Pt_{N} in Ta₄N₅ (No. 87) (lowest-energy inequivalent site, rich limits bounded by the elemental phases or spontaneous vacancy formation, competing compounds not considered) was studied in r²SCAN (remark: not checked against measurements), where its solution energy of Pt under Ta-rich conditions, relative to bulk Pt equals 1.64 eV and its solution energy of Pt under N-rich conditions, relative to bulk Pt equals 3.20 eV.

Within r²SCAN, the Oᵢ–Zr_{Hf} complex in polar orthorhombic HfO₂ (No. 29) (charge 0, at a 3-fold site of O, C1 symmetry, atom: the defect's O, with 1 O, 3 Hf and 1 Zr as neighbours) is found to have a highest single-atom vibrational wavenumber with all other atoms frozen of 764 cm-1, an Einstein wavenumber along the intermediate principal axis (all other atoms fixed) of 509 cm-1 and a single-atom vibrational frequency in the softest direction with all other atoms frozen of 302 cm-1.

Within r²SCAN+rVV10, La/Mo co-substituted ZrO₂ (monoclinic, P21/c) with cation fractions of 12.5% and 6.25%, respectively (fully relaxed Zr₂₆La₄Mo₂O₆₄ supercell, one special quasi-random structure) (remark: the monoclinic phase is strongly distorted) is found to have an average clamped static dielectric constant of 31.9, a lowest principal clamped static permittivity ε^S of 20.1, an intermediate principal static dielectric constant at constant strain of 32.5 and a highest principal static k value at fixed strain of 43.3.

Ptᵢ in 4H-SiC (4H polytype, charge +1, spin 1/2, about C1 symmetry, nucleus: Si with 4 C at 1.85 to 1.93 Å and 1 Pt at 2.53 Å, 1.87 Å from the atom with the most spin) was studied in DD-PBE0 on HSE06 geometries (remark: the isotropic part lacks core polarization), where its A_iso(²⁹Si) equals 13.3 MHz and its anisotropic part b of the silicon-29 hyperfine interaction (where A∥ = a + 2b) equals 0.73 MHz.

Within rev-vdW-DF2, the elementary step RhCl(CO)₂* → RhCl(CO)* + CO* over the Al/Rh termination of RhAl(110) after deposition of 15.8 Al atoms per nm² (1.01 nm² surface supercell) (remark: this method missed its lab check on clean surfaces' barriers; the surface itself rearranges; a bond is so stretched that an adsorbate may be little more than its pieces; an adsorbed state may be short-lived; it may split as it lands; the barrier may be far too high, as the path may not begin at the reactant's lowest pose; the saddle has no imaginary mode on a rigid slab) is found to have an intrinsic activation energy of the surface step, from the adsorbed reactant of 0.19 eV.

An O atom (bonded to 2 In and 1 Ga; 2.74 Å from the defect) at interstitial H (charge -1; as a hydroxyl; nearest metals In at 2.5 Å, In at 2.5 Å, Ga at 2.5 Å, Ga at 2.6 Å and In at 2.6 Å) in amorphous In-Ga oxide (In:Ga = 1:2) was studied in LAK on r²SCAN geometries (remark: such values missed their lab check; a learned potential made the glass; metals trap two of the electrons, and in HSE06 such forms are almost never as stable as charge +1), where its ¹⁷O quadrupolar coupling constant C_Q equals 5.37 MHz.

Within LAK on r²SCAN geometries, an In atom (neighbours O at 2.05, 2.07, 2.09, 2.18 and 2.42 Å; nearest metal In at 3.17 Å; 3.77 Å from the defect) at interstitial H (charge +1; as a hydroxyl; nearest metals In at 2.8 Å, Zn at 2.8 Å, In at 2.9 Å, Ga at 3.4 Å and In at 3.7 Å) in amorphous InGaZnO_x (In/Ga/Zn molar ratio 10/1/1) (remark: such values missed their lab check, which had only other elements; a learned potential made the glass; includes a lasting rearrangement of the glass) is found to have an indium-115 quadrupolar coupling C_Q of -155 MHz and an electric-field-gradient (EFG) asymmetry η of 0.89.

Within a mean-field microkinetic model on rev-vdW-DF2 (worse than guessing on published processes), thermal atomic layer deposition of Pt on Pt(111) from Pt(CH₃)₂(CO)₂ and H₂O₂, with Pt(CH₃)₂(CO)₂ dosed first (doses: 10 Pa for 2 s then 100 Pa for 10 s, with 5 s purges) (remark: this model missed its lab check; the model has no sink for the precursor's carbon, so any that stays limits growth; saturation is unsure, as dense layers rebuild the surface; self-limited growth, with solid C favoured) is found to have a net per-cycle Pt growth at 100 °C of 7.7 atoms/nm².

Within PBEsol on r²SCAN geometries, the Al PKA in AlF₃ (α-AlF₃, 6 F neighbours, 176-atom supercell at 0 K, PKA direction [1 -0.81 -0.19 0.09], 38° from the closest bond direction, impact parameter 1.0 Å with the F atom 3.4 Å ahead, single trajectory at E_PKA = 42.8 eV) (remark: not checked against measurements) is found to have a total formation energy of the relaxed residual defects of 5.22 eV.

Within LAK ΔSCF on r²SCAN geometries, an O atom (bonded to 1 Al at 1.77 Å and 3 Mo at 2.08 to 2.22 Å; 3.2 Å from the defect's centre; 1.3 Å outside the electrode's outer plane) at C on O's site (0.9 Å outside the electrode's outer plane) in a stack of Mo(110)/a-Al₂O₃/Mo(110) MIM structure with 6.2 added oxygen atoms per nm² (remark: atoms' shifts narrowly missed their lab check; one small model of the interface; the stack has a lower, rebuilt form; includes a wider rearrangement of the stack; atoms move off their sites) is found to have a defect-induced shift in the O 1s binding energy of the same atom of -0.35 eV.

Pd_{Mg} in rock salt MgO (charge-neutral, N↑ − N↓ = 2) was studied in GGA-PBEsol, where its diagonal element of the isotropic on-site force-constant matrix of Pd equals 15.6 eV/Å².

Within r²SCAN ΔSCF, an O atom (neighbours Ga at 1.99 Å (which has 4 O), In at 2.16 Å (5 O), In at 2.20 Å (5 O), In at 2.28 Å (4 O); 3.99 Å from the defect) at an O vacancy (charge 0; the missing O was bonded to 3 In; nearest metals In at 1.7 Å, In at 2.0 Å, In at 2.2 Å, In at 3.2 Å and In at 3.3 Å) in a-In-Ga-O (cation ratio In:Ga = 2:1) (remark: not checked against measurements; a learned potential made the glass) is found to have a ΔBE(O 1s) relative to the O mean in the defect-free film of 0.51 eV.

H atoms randomly occupying interstitial sites in Al₃Sc (No. 221) (5.8 defects per 100 lattice sites, starting position selected by DFT screening) was studied in GGA-PBEsol (remark: the interstitials may not be on their most stable site), where its change in energy per interstitial if begun instead on the site that a learned potential chose equals 0.04 eV.

Within r²SCAN, an O atom (bonded to 3 In and 2 Zn; to 2 In and 2 Zn without the defect; 3.51 Å from the defect) at an O vacancy (charge +2; the missing O was bonded to 3 In and 1 Zn; nearest metals In at 2.3 Å, Zn at 2.4 Å, In at 2.7 Å, In at 2.8 Å and In at 3.0 Å) in a-In-Zn-O (cation ratio In:Zn = 2:1) (remark: such values missed their lab check; a learned potential made the glass; includes a lasting rearrangement of the glass; the sign means little, as η is near 1) is found to have a ¹⁷O quadrupolar coupling constant C_Q of 2.82 MHz and an electric-field-gradient (EFG) asymmetry η of 0.95.

The Hᵢ–Ta_{Hf} complex in HfZrO₄ (No. 7) (polar orthorhombic phase, Hf and Zr in alternate (001) planes, charge +1, spin 1/2, about C1 symmetry, nucleus: O with 1 Ta at 2.13 Å, 2 Zr at 2.16 to 2.26 Å, 1 Hf at 2.26 Å and 1 H at 2.43 Å, 2.13 Å from the atom with the most spin) was studied in r²SCAN on HSE06 geometries (remark: this charge is never the stable one; in a test radical the isotropic part was over 25% off the all-electron value), where its a_iso(¹⁷O) equals -2.58 MHz and its A_dip(¹⁷O) (A∥ = A_iso + 2A_dip) equals -3.75 MHz.

Within LAK on r²SCAN geometries, an O atom (bonded to 2 In and 2 Ga at 1.88 to 2.35 Å) in a-In-Ga-O (cation ratio In:Ga = 1:1) (pristine, quenched model 6) (remark: such values missed their lab check; a learned potential made the glass) is found to have a ¹⁷O quadrupolar coupling constant C_Q of -1.99 MHz.

The Zr_{Si}–Al_{Si} complex in low quartz (SiO₂) (spin-polarized, total moment 1 μB at charge state 0 and 0 μB at charge state -1) was studied in HISS + one-dimensional multiphonon theory with HSE06 coupling (remark: the pair isn't bound at some charges; from an extrapolated curve; near or past the s-wave limit, so it only shows fast capture; depends on where the coupling is taken; such values missed their lab check badly, and real capture can be far faster), where its σ_p (direct multiphonon, 300 K, q = -1) equals 1.1e-13 cm².

Within r²SCAN, an extra F atom in amorphous Hf41Si11N48 (in one cell, at the highest saddle of the easiest endless path, with nearby atoms Hf 2.12, Hf 2.12, Hf 2.20, N 2.40 Å away, without zero-point energy) (remark: not checked against measurements; for H in metallic glasses such barriers are mostly above the measured ones; a learned potential made the glass) is found to have a permeability activation energy E_Φ per atom referenced to F₂(g) of -2.80 eV.

Si dangling bond with mixed Ge/O/Si backbonding near the interface of a HfO₂/SiO₂ stack on Si₀.₅Ge₀.₅(001) pseudomorphic to Si (0.4 Å into the Si0.5Ge0.5 from interface 4, the lower (001) face of Si0.5Ge0.5 against SiO2, total charge 0, reaction: Si-H + H2O → Si-OH + H2) was studied in RPBE + transition-state theory with a kT/h prefactor (remark: one path at one site in one model; the products have a lower arrangement; not checked against measurements), where its log10 of the ZPE-corrected reverse rate constant in s⁻¹ at 125 °C equals -3.2 and its log10 of the ZPE-corrected reverse rate constant in s⁻¹ at 400 °C equals 3.6.

An ordered monolayer of the phosphonic acid C6H7O3P (R-PO(OH)2 → RPO3H* + H*, R = phenyl, H* on a surface anion) on bare RuO2(110) (3.4 molecules per nm², 2 per cell) was studied in rev-vdW-DF2 (remark: this kind of calculation missed its lab check; r2SCAN+rVV10's magnetism here may be an artefact; such tilts were far too large; without spin, though the layer may be magnetic), where its average chain tilt angle with respect to the surface normal equals 38 °.

Within r²SCAN+rVV10//rev-vdW-DF2, Ti(CH₃NCH₂)(N(CH₃)₂)Cl₂ on Ti₅Si₃(0001) with mixed Si–Ti termination (remark: the same calculation in rev-vdW-DF2 missed its lab check; run without spin, with rev-vdW-DF2's change with spin added; the program warned about an electronic state; some starts fell apart, so it may be short-lived) is found to have a ΔE_f (vs. Ti(s), CH₄(g), NH₃(g), HCl(g), H₂(g)) of -3.13 eV.

Within harmonic transition-state theory on optB88-vdW//rev-vdW-DF2, the reaction Ir(CH2CHCH2)3* → Ir(CH2CHCH2)2(CH2CCH2)* + H* on Ir(111) precovered with 7.4 O per nm² (1.61 nm² cell) (remark: the same calculation in rev-vdW-DF2 missed its lab check on clean surfaces' barriers; the barrier may be far too high, as the path may not begin at the reactant's lowest pose; any barrier to entering the layer is left out; may be too fast, as any rise to the separated fragments isn't counted) is found to have a log₁₀ of the reaction probability per gas-surface collision at 300 °C, without blocking by the layer of 0.0.

Within r²SCAN+rVV10, a regular Si-N bond at the nitrogen-treated SiO₂/4H-SiC interface, polar faces (1.6 Å into the amorphous SiO2 from interface 1, the Si face, (0001), of 4H-SiC against nitrided SiO2, total charge 0, reaction: Si-N + HF → Si-F + H-N) (remark: one path at one site in one model; may include a change elsewhere in the stack; not checked against measurements) is found to have an activation energy of the forward reaction of 1.20 eV, an activation energy of the reverse reaction of 1.30 eV and a reaction energy of -0.09 eV.

The V_{O}–Ca_{Ga} complex in monoclinic Ga₂O₃ (mean bond lengths 1.84 Å to the 4 O neighbours of the Ga site and 1.91 Å to the 3 Ga neighbours of the O site, net magnetization 2 μB at charge +3 and 1 μB at charge +2) was studied in HISS (remark: such barriers missed their lab check, and real ones can be far lower), where its Marcus barrier for conduction-band electron capture by the +3 charge state equals 1.46 eV.